First-principles data

## Mg<sub>3</sub>AsH<sub>3</sub> in #221, on the lattice of Mg3PH3
HSE06@PBE results
calculated band gap: 3.03 eV